Computed values

cubic BeZn$_{3}$Se$_{4}$(331) surface [P$\bar{4}$3m, no. 215] by DFT (r2SCAN) → surface energy 0.61 J/m2